DFT results

## Pd<sub>5</sub>Re (Cmmm), biaxially strained by -1.2% in the (001) plane
PET-OMat-S (machine-learned potential) results
average volume per atom: 14.9 Å³/atom

## Mn<sub>2</sub>CeBaO<sub>6</sub> (P4/mmm)
GGA-PBEsol results
density ρ: 6.993 g cm⁻³
average nearest-neighbour interatomic distance: 2.071 Å
a: 3.855 Å
lattice parameter c: 7.722 Å
average nearest-neighbor distance at the 12-coordinate Ce site: 2.632 Å

## Ga<sub>6</sub>Co<sub>5</sub>V (Immm), biaxially strained by +1% in the (010) plane
PBEsol+DMFT results
maximum long-time d-shell magnetic moment in the paramagnetic phase: 1.838 Bohr magnetons
max. d-shell μ<sub>inst</sub>: 2.497 Bohr magnetons

## WNiAs<sub>2</sub> (P6<sub>3</sub>/mmc)
r2SCAN meta-GGA results
density ρ: 10.71 g cm⁻³
average nearest-neighbour interatomic distance: 2.441 Å
a: 3.480 Å
lattice parameter c: 11.60 Å
average nearest-neighbor distance at the 6-coordinate As site: 2.480 Å